Calculated properties

The band of the Si-O stretch of OH bonded to Mo and Si (mixed with the motion of the slab's own bonds; one mode per cell) at the reacting site after the step Mo(CO)6 → Mo(CO)5* + CO on α-cristobalite SiO2(101) with a single-silanol density of 4.9 nm⁻² (1.6 nm² cell) was studied in rev-vdW-DF2 (remark: the product may have lower forms), where its average bond length for the stretching mode equals 1.665 Å. Within rev-vdW-DF2, the band of the Si-H stretch of SiH bonded to three Si (one mode per cell) at the reacting site after the step Si2H6(g) → Si2H5* + H* (at the two atoms of one dimer (bare Si and bare Si)) on otherwise H-covered Si(001)-2×1 (2.4 nm² cell) (remark: the product may have lower forms) is found to have an average bond length for the stretching mode of 1.506 Å. The band of the symmetric N-H stretch of NH2 bonded to Mo (one mode per cell) at the reacting site after the step N-MoCl4* + NH3 → N-MoCl3(NH2)* + HCl (earlier: MoCl5 binds at N-H and loses Cl as HCl; one surface proton had also moved) on β-Si3N4(0001) with 6.0 NH2/nm² and 6.0 NH/nm² (1.5 nm² cell) was studied in r2SCAN+rVV10 (remark: the product may have lower forms), where its average bond length for the stretching mode equals 1.013 Å and its Cartesian spring constant between the bonded atoms along the internuclear axis equals 41.4 eV/Å².